At the HSE06 hybrid DFT level, BaSnF₄ (barium tin fluoride) (P4/nmm) shows a net magnetic moment μ of 0.00 μB per atom.
At the r2SCAN meta-GGA level, NNaO₃ (R32) shows a net magnetic moment μ of 0.00 μB per atom.
According to r2SCAN meta-GGA, CaMgZr2N4 (P2/m) has a net magnetic moment μ of 0.00 μB per atom.
According to DFT (PBEsol), NaPb4S5 (I4/m) has a net magnetic moment μ of 0.00 μB per atom.
According to r2SCAN meta-GGA, Na₄AlGe (sodium aluminum germanide) (Amm2) has a net magnetic moment μ of 0.00 μB per atom.
According to rev-vdW-DF2, CuAlBr₄ (copper aluminum bromide) (P-42c) has a net magnetic moment μ of 0.00 μB per atom.
At the r2SCAN meta-GGA level, CsLaHg4 (P6/mmm) shows a net magnetic moment μ of 0.00 μB per atom.
According to r2SCAN meta-GGA, KSmHf2O6 (Pmn21) (remark: 4f moments left out) has a net magnetic moment μ of 0.00 μB per atom.
At the r2SCAN+rVV10 level, NSbZr₂ (P6₃/mmc) shows a net magnetic moment μ of 0.00 μB per atom.
According to r2SCAN meta-GGA, Ba2Bi (I4/mmm) has a net magnetic moment μ of 0.00 μB per atom.
According to r2SCAN meta-GGA, NaN₃ (sodium nitride) (P4/mbm) has a net magnetic moment μ of 0.00 μB per atom.
At the r2SCAN+rVV10 level, wolframite-type MgO₄W shows a net magnetic moment μ of 0.00 μB per atom.
According to r2SCAN+rVV10, BrCsI₂ (Pnma) has a net magnetic moment μ of 0.00 μB per atom.
According to r2SCAN meta-GGA, Ta₃Ga intermetallic (Pm-3n) has a net magnetic moment μ of 0.00 μB per atom.
According to r2SCAN meta-GGA, KNaAu2H6 (I-4m2) has a net magnetic moment μ of 0.00 μB per atom.
According to r2SCAN meta-GGA, AsIrSe (Pmn2₁) has a net magnetic moment μ of 0.00 μB per atom.
According to r2SCAN meta-GGA, Li₂PtSi (lithium platinum silicide) (P4₂/mmc) has a net magnetic moment μ of 0.00 μB per atom.
At the r2SCAN meta-GGA level, CsBr₃ (cesium bromide) (R-3m) shows a net magnetic moment μ of 0.00 μB per atom.
At the HSE06 hybrid DFT level, anti-Ruddlesden–Popper As₂Ba₄O (I4/mmm) shows a net magnetic moment μ of 0.00 μB per atom.
According to r2SCAN+rVV10, PbMgF₆ (lead magnesium fluoride) (R-3) has a net magnetic moment μ of 0.00 μB per atom.
According to r2SCAN meta-GGA, NaAgF₄ (sodium silver fluoride) (C2/m) has a net magnetic moment μ of 0.00 μB per atom.
According to r2SCAN meta-GGA, TiFeB (titanium iron boride) (P-62m) has a net magnetic moment μ of 0.00 μB per atom.
According to r2SCAN meta-GGA, LaYRu₄ intermetallic (F-43m) (remark: the magnetic order is undecided) has a net magnetic moment μ of 0.09 μB per atom.
At the r2SCAN meta-GGA level, Na₆Te₅ (sodium telluride) (R-3m) shows a net magnetic moment μ of 0.00 μB per atom.